Computed values

r²SCAN+SOC run on NaAuPbSe2 (P-1), neutral Au interstitial, 30-atom cell, from the pure elements (remark: doubtful: it includes the strain energy of another functional's geometry) finished: formation energy = 1.51 eV
r²SCAN+D3(BJ) run on Zr3Ti4As4 (Immm), neutral Zr interstitial, 33-atom cell, from the pure elements finished: formation energy = 2.82 eV